The coherent twin interface on the (111) plane in zinc telluride (ZnTe) in F-43m, No. 216 (a rotation twin, under 3% compressive strain along the plane's normal, counting the work against that constant stress) was studied in PBEsol on r2SCAN geometries, where its electron potential-energy step across the fault, towards the cation face equals -0.014 eV. An O atom (bonded to 1 In, 1 Ga and 2 Zn at 1.86 to 2.20 Å) in amorphous InGaZnO4 of low density (5.53 g/cm³) (defect-free, quenched sample 2) was studied in HSE06 on r2SCAN geometries (remark: such values missed their lab check; a learned potential made the glass), where its ¹⁷O quadrupolar coupling constant C_Q equals 3.96 MHz. Within rev-vdW-DF2, C2H4* on the Ni-terminated δ-Ni2Si(100) surface (axes b < a < c) (remark: this method missed its lab check) is found to have an adsorption energy ΔE_ads (exothermic negative) of -1.36 eV and a formation energy referenced to gas-phase CH4 and H2 of 1.00 eV. Within one-shot HSE06 on r2SCAN+rVV10 orbitals and geometries, a substrate-free ZrO2 film 8 cation layers thick, cut parallel to the (-101) plane of the monoclinic P21/c crystal (at +1.5% biaxial strain, bare) (remark: not checked against measurements) is found to have a surface formation energy (mean of both faces, relative to the equally strained crystal) of 1.29 J m-2, an energy relative to the unstrained bulk monoclinic (P21/c) phase of 391.6 meV per cation and a bulk energy difference ΔE (equally strained parent crystal minus unstrained monoclinic P21/c) of 25.8 meV per cation.